Simulation summary

Calculations on Li2HgSiO4 (space group Pmn21) with hybrid DFT (HSE06) yield an average volume per atom of 11.2 A^3/atom.
Calculations on zinc-blende CoO (space group F-43m) with DFT (r2SCAN) yield an E_f of -1.13 eV atom⁻¹. Measurements on CoO (cubic, Fm-3m) find a formation enthalpy of -239.3 kJ/mol (298 K).
Calculations on Cu2Al2TeS3 (space group C2) with hybrid DFT (HSE06) yield a calculated lowest direct bandgap of 2.44 eV, a calculated density of 4.06 g/cm^3 and an energy above the lowest-energy combination of other phases of 43 meV atom⁻¹.
Calculations on Mg5SeS4 (space group I4/mmm) with r²SCAN+rVV10 yield a calculated density of 3.02 g/cm^3, an energy above the lowest-energy combination of other phases of 11 meV atom⁻¹ and an energy of cohesion of 4.05 eV atom⁻¹.
With DFT (r2SCAN), we obtain for a BeGeAs2(116) slab (space group I-42d) a surface energy per unit area of 1.00 J/m².
With HSE06 with spin-orbit coupling where it matters, over all directions, we obtain for In3AsS6 (space group P-1) an electron effective mass of 0.39 mₑ.
With DFT (r2SCAN), we obtain for the (001) surface of Hf4CuSi4 (space group C2/m) a surface energy per unit area of 1.95 J/m².
Calculations on Mn5GeB2 (space group I4/mcm) with DFT (r2SCAN) yield a bulk modulus K of 126 GPa.